Computed values

ordered Cd0.5Mg0.5S0.75Te0.25 in P3m1, trigonal
functional: PBE
remark: without LO-TO splitting
highest zone-center phonon: 350 cm-1